DFT results

- TaMn2P2 (I4/mmm): PBEsol+SOC density of states within about 0.2 eV of the Fermi level 0.929 states/eV per atom
- SrLaFe2O5 (P4/mmm): hybrid DFT (HSE06) density of states within about 0.2 eV of the Fermi level 0.064 states/eV per atom, spin polarisation near the Fermi level -100 %, largest spin moment on one atom 3.942 μB
- Ru4NiAl5 (C2/m), uniaxially strained by -1.5% along [010]: DFT-PBEsol density of states within about 0.2 eV of the Fermi level 0.538 states/eV per atom, energy relative to the unstrained cell 2.823 meV/atom, uniaxial stress, positive in tension -4.635 GPa
- Nb2GaC MAX phase (P63/mmc), +1.6% uniaxial strain along [11-20]: MGGAC density of states within about 0.2 eV of the Fermi level 0.422 states/eV per atom
- Sb2AsSe2 (C2/m): optB88-vdW density of states within about 0.2 eV of the Fermi level 0.029 states/eV per atom
- Li5IrO4 (C2/m): TM density of states within about 0.2 eV of the Fermi level 0.273 states/eV per atom, spin polarisation near the Fermi level -99.92 %, largest spin moment on one atom 1.340 μB
- Cu2Pd2In3Sn (Pmm2): DFT-PBEsol density of states within about 0.2 eV of the Fermi level 0.359 states/eV per atom
- Al2NiCu2 (I4/mmm): MS-PBEl density of states within about 0.2 eV of the Fermi level 0.298 states/eV per atom
- InNbPt2 (P4/mmm): DFT (LDA) density of states within about 0.2 eV of the Fermi level 0.710 states/eV per atom
- LaCoGe3 (I4mm): HISS density of states within about 0.2 eV of the Fermi level 0.243 states/eV per atom
- Ag9Cu (P4/m), +3% biaxial strain in the (100) plane: DFT (r2SCAN) density of states within about 0.2 eV of the Fermi level 0.262 states/eV per atom, energy relative to the unstrained cell 6.344 meV/atom, mean in-plane stress, positive in tension 1.861 GPa
- Sr6In2O (Fm-3m), uniaxially strained by +1% along [111], zero transverse strain: hybrid DFT (HSE06) density of states within about 0.2 eV of the Fermi level 1.010 states/eV per atom, energy relative to the unstrained cell 0.587 meV/atom, uniaxial stress, positive in tension 0.565 GPa
- SrPt4Sn (F-43m): DFT (r2SCAN) density of states within about 0.2 eV of the Fermi level 0.553 states/eV per atom
- MoW3 (Cmcm), on the lattice of MoCr3: DFT (LDA) density of states within about 0.2 eV of the Fermi level 0.487 states/eV per atom
- Ni5LiP (P4/mmm), uniaxially strained by +4.5% along [110]: DFT-PBEsol density of states within about 0.2 eV of the Fermi level 1.177 states/eV per atom, spin polarisation near the Fermi level -12.93 %, largest spin moment on one atom 0.097 μB, energy relative to the unstrained cell 10.21 meV/atom, uniaxial stress, positive in tension 5.965 GPa
- GeSb (R3m): DFT (r2SCAN) density of states within about 0.2 eV of the Fermi level 0.069 states/eV per atom
- RuTi2O6 (P312): DFT (LDA) density of states within about 0.2 eV of the Fermi level 0.510 states/eV per atom, spin polarisation near the Fermi level -22.14 %, largest spin moment on one atom 1.013 μB
- Pt2TaS6 (C2/m), on the lattice of Zr2TaS6: DFT (LDA) density of states within about 0.2 eV of the Fermi level 0.554 states/eV per atom
- Sc4Bi3S (Cmmm): DFT (r2SCAN) density of states within about 0.2 eV of the Fermi level 0.392 states/eV per atom
- TiRu2MoN4 (P-3m1): mBEEF density of states within about 0.2 eV of the Fermi level 0.899 states/eV per atom
- WTiS2Se2 (P-6m2), biaxial ε_∥ = +2.4%, (0001) plane: DFT (LDA) (remark: doubtful: the average over energy may be far from the value at the Fermi level itself, and can even change the other way) density of states within about 0.2 eV of the Fermi level 0.468 states/eV per atom
- Sc4TaCd5 (P4/mmm): optB88-vdW density of states within about 0.2 eV of the Fermi level 1.001 states/eV per atom
- cubic BaVO3: DFT (LDA) density of states within about 0.2 eV of the Fermi level 0.337 states/eV per atom
- Cu3NiAl6 (Amm2): hybrid DFT (HSE06) density of states within about 0.2 eV of the Fermi level 0.315 states/eV per atom